With r2SCAN meta-GGA, we obtain for Ca3SeS2 in P-3m1 an electron effective mass of 0.42 m₀.